Simulation summary

At the r2SCAN level, monoclinic NaOH [P2$_1$/m] shows a shortest distance between two atoms of 0.962 Å.